## Ag$_2$CdSiSeS$_3$ (Cm)
r2SCAN with spin–orbit coupling results
remark: The undoped crystal's own electrons and holes change the coefficient by 10 μV/K or more up to 10¹⁸ per cm³ at 900 K, and the second set's often at heavier doping and lower temperature too. Those values hang on the gap, and on giving electrons and holes the same relaxation time. r2SCAN usually makes a gap too narrow. HSE06 gives these bands a gap of 1.85 eV
intrinsic carrier concentration at 900 K: 3.3e+16 per cm³